Au₂Co₂Ti₃Hf (space group Cm), at 10 GPa by DFT (r2SCAN) => maximum first-shell bond length around gold 2.813 Å, relative change in volume ΔV/V0 -5.738 %